Computed values

Compound  Symmetry  Case  Method  Mean electron mass [electron masses]
In₃GaO₆  Cm, #8  under biaxial strain of +0.8% in the (001) plane  GGA-PBE  0.17